{"compound": "tetragonal zinc indium tin phosphide (ZnIn2SnP4)", "space_group": "I-42m, No. 121", "method": "r2SCAN+rVV10, with faces that a learned potential relaxed and DFT didn't", "energy of formation of a 5 nm nanocrystal based on surface slabs optimised with an ML potential instead of DFT [eV/atom]": -0.118}
{"compound": "hexagonal GeN2Ti3", "space_group": "P63/mmc, No. 194", "method": "r2SCAN, with faces that a learned potential relaxed and DFT didn't", "energy of formation of a 5 nm nanocrystal based on surface slabs optimised with an ML potential instead of DFT [eV/atom]": -1.305}